Computed values

## rhodium germanide Rh₅Ge₃ (Pbam), (100)-oriented surface, 13.5 Å film
r2SCAN+D3(BJ)-ATM results
computed band-gap energy: 0.00 eV
measured: bulk Rh5Ge3 (Pbam): band gap 0 eV (a metal, no gap)

## ordered Sc₀.₈₇₅In₀.₁₂₅N (Pmmm), neutral In on the Sc site (In_{Sc}) (site 1 of 4), 32-atom cell
DFT-r2SCAN results
average outward breathing displacement of the defect's nearest neighbours: 0.057 Å
largest displacement magnitude among host-lattice atoms: 0.068 Å

## Zr₄PdAg intermetallic (P4/mmm), (110)-oriented surface, 9.3 Å film
DFT-PBEsol results
computed band-gap energy: 0.00 eV

## barium lead tantalum oxide BaPbTa₂O₆ (Cmmm), S substitutional on O (S_{O}) (6-fold site), 1 in 18
vdW-DF-C09 results
remark: doubtful: it includes the strain energy of another functional's geometry
substitution energy E_sub: 4.11 eV

## CoNi₇Si₂Ge₂ (Pm), Al substitutional on Ni (Al_{Ni}) (next to 1 Co, 1 Ge, 7 Ni and 4 Si), 1 in 14
optB88-vdW results
remark: doubtful: it includes the strain energy of another functional's geometry
substitution energy E_sub: 0.68 eV

## Hf₂PtS₂TeSe₃ (Cm)
r2SCAN+D3(BJ) results
computed band-gap energy: 0.40 eV

## RuCo₅Cu₂ intermetallic (P6̄m2), Au substitutional on Cu (Au_{Cu}), 12.5% Au
DFT-r2SCAN results
lattice parameter along the a axis: 2.538 Å
c-axis lattice parameter: 16.67 Å
⟨d⟩ from the doped site to its 12 NNs: 2.625 Å
relative change in mean atomic volume: 1.727 %

## Ag7In6 (R-3m), neutral In vacancy (8-fold site), 26-atom cell
DFT-r2SCAN results
average outward breathing displacement of the defect's nearest neighbours: -0.110 Å
largest displacement magnitude among host-lattice atoms: 0.417 Å

## europium platinum germanide EuPtGe₃ (I4mm), (100)-oriented surface, 6.7 Å film
PBEsol+SOC results
net magnetization: 1.36 μB per atom

## thulium manganese germanide TmMn₂Ge₂ (I4/mmm)
MS-PBEl results
average volume per atom: 16.6 Å³ per atom

## beta-BiTaO₄, Hf substitutional on Bi (Hf_{Bi}) (site 2 of 2), 1 in 4
r2SCAN-L results
remark: doubtful: it includes the strain energy of another functional's geometry
substitution energy E_sub: -4.21 eV

## La₂Fe₄AsPN₂ (Amm2)
SCAN results
remark: doubtful: it includes the strain energy of another functional's geometry
alloy formation enthalpy from the Cmcm parent compounds LaFe₂PN and LaFe₂AsN: -160.8 meV atom⁻¹